DFT results

MnCr2GeSe6 [#146]; r²SCAN; conduction-band effective mass parallel to the ab plane 2.6 m0; effective mass of electrons along the crystallographic c axis 2.2 m0
o-MgB12C2; r²SCAN; effective mass of electrons along the crystallographic b axis 0.33 m0; effective mass of electrons along the crystallographic a axis 0.80 m0; effective mass of electrons along the crystallographic c axis 0.94 m0
SrSe [R3m]; r2SCAN+rVV10; conduction-band effective mass parallel to the ab plane 0.48 m0; effective mass of electrons along the crystallographic c axis 0.83 m0
Eu3Ir2H12 [P-3m1]; r²SCAN; conduction-band effective mass parallel to the ab plane 0.87 m0; effective mass of electrons along the crystallographic c axis 1.6 m0
Ca3BiP [#11]; r2SCAN+rVV10; electron effective mass me* at 9° from c 0.18 m0; effective mass of electrons at an angle of 9° to the normal of the (100) plane 0.26 m0; effective mass of electrons along the crystallographic b axis 0.27 m0
Cd2Sn3O8 [C2/m]; r²SCAN; effective mass of electrons at an angle of 11° to the normal of the (100) plane 0.27 m0; electron mass transverse to that direction 0.24 m0
Zr2TiS6 [#12]; r2SCAN+rVV10; effective mass of electrons along the crystallographic b axis 0.44 m0; me* along [101] 1.7 m0; electron effective mass me* at 21° from c 2.9 m0
Rb2K2HgBi2 [#166]; r2SCAN+rVV10; conduction-band effective mass parallel to the ab plane 0.27 m0; effective mass of electrons along the crystallographic c axis 0.17 m0
SrWON2 [#1]; r²SCAN; me* (23° from [111]) 0.32 m0; me* (23° from [1−1−1]) 0.60 m0; me* at 24° from the (010) plane normal 13 m0
CsAs [#189]; r2SCAN+rVV10; conduction-band effective mass parallel to the ab plane 1.2 m0; effective mass of electrons along the crystallographic c axis 1.4 m0
CuNpF6 [P-1]; r²SCAN; electron effective mass at 10° from the b axis 4.5 m0; electron effective mass me* at 11° from c 4.8 m0
Ca2ScCrO6 [P21/c]; r2SCAN+U; effective mass of electrons along the crystallographic b axis 0.83 m0; effective mass of electrons at an angle of 4° to the crystallographic a axis 0.99 m0; me* at 4° from the ab-plane normal 2.3 m0